{"formula": "ZnFe₅Hf₆", "sg": "Immm", "xc": "r²SCAN", "average QTAIM atomic volume of Hf [Å^3]": 14.3, "average QTAIM atomic volume of Fe [Å^3]": 17.6, "average QTAIM atomic volume of Zn [Å^3]": 16.9}
{"formula": "BiPd2F11", "sg": "I4/mcm", "xc": "r²SCAN", "average QTAIM atomic volume of Bi [Å^3]": 16.0, "average QTAIM atomic volume of Pd [Å^3]": 10.5, "average QTAIM atomic volume of F [Å^3]": 13.7}
{"formula": "SnRh₂As", "sg": "P2₁/c", "xc": "r²SCAN", "average QTAIM atomic volume of Rh [Å^3]": 17.0, "average QTAIM atomic volume of Sn [Å^3]": 17.9, "average QTAIM atomic volume of As [Å^3]": 15.6}
{"formula": "C16H8Cl3Cu2N4S4Se4", "sg": "P-1", "xc": "r2SCAN+rVV10", "average QTAIM atomic volume of Cu [Å^3]": 13.6, "average QTAIM atomic volume of C [Å^3]": 10.2, "average QTAIM atomic volume of N [Å^3]": 14.1, "average QTAIM atomic volume of H [Å^3]": 6.3, "average QTAIM atomic volume of Se [Å^3]": 25.8, "average QTAIM atomic volume of S [Å^3]": 22.4}
{"formula": "RaPbBr4", "sg": "P4/mmm", "xc": "r2SCAN+rVV10", "average QTAIM atomic volume of Ra [Å^3]": 31.1, "average QTAIM atomic volume of Pb [Å^3]": 25.8, "average QTAIM atomic volume of Br [Å^3]": 38.0}
{"formula": "Ac₂LaRb₃S₆", "sg": "C2/m", "xc": "r2SCAN+rVV10", "average QTAIM atomic volume of Rb [Å^3]": 29.0, "average QTAIM atomic volume of La [Å^3]": 21.9, "average QTAIM atomic volume of Ac [Å^3]": 25.2, "average QTAIM atomic volume of S [Å^3]": 37.0}
{"formula": "ZnAg₃Na₃Cl₈", "sg": "R3̄m", "xc": "r²SCAN", "average QTAIM atomic volume of Na [Å^3]": 9.1, "average QTAIM atomic volume of Ag [Å^3]": 19.9, "average QTAIM atomic volume of Zn [Å^3]": 10.6, "average QTAIM atomic volume of Cl [Å^3]": 29.4}
{"formula": "CoNa₂Cl₆", "sg": "P2₁/c", "xc": "r2SCAN+U", "average QTAIM atomic volume of Na [Å^3]": 9.6, "average QTAIM atomic volume of Co [Å^3]": 8.5, "average QTAIM atomic volume of Cl [Å^3]": 28.8}
{"formula": "In₂FeLa", "sg": "Cmcm", "xc": "r²SCAN", "average QTAIM atomic volume of La [Å^3]": 24.4, "average QTAIM atomic volume of Fe [Å^3]": 18.6, "average QTAIM atomic volume of In [Å^3]": 26.5}
{"formula": "GaZn₈Au₂", "sg": "C2/m", "xc": "r²SCAN", "average QTAIM atomic volume of Au [Å^3]": 20.7, "average QTAIM atomic volume of Zn [Å^3]": 13.7, "average QTAIM atomic volume of Ga [Å^3]": 17.2}
{"formula": "Pt₁₂Mn₃Nb", "sg": "P4/mmm", "xc": "r²SCAN", "average QTAIM atomic volume of Nb [Å^3]": 11.3, "average QTAIM atomic volume of Mn [Å^3]": 9.7, "average QTAIM atomic volume of Pt [Å^3]": 16.8}
{"formula": "RbPbIBr2", "sg": "P4/mbm", "xc": "r2SCAN+rVV10", "average QTAIM atomic volume of Rb [Å^3]": 32.8, "average QTAIM atomic volume of Pb [Å^3]": 24.8, "average QTAIM atomic volume of I [Å^3]": 56.5, "average QTAIM atomic volume of Br [Å^3]": 42.6}